Computed values

CaCs2I2Cl2 (I4/mmm, No. 139) was studied in LAK (remark: doubtful: it includes the strain energy of another functional's geometry), where its alloy formation enthalpy from the I4/mmm parent compounds Cs2CaI4 and Cs2CaCl4 equals 91.89 meV per atom.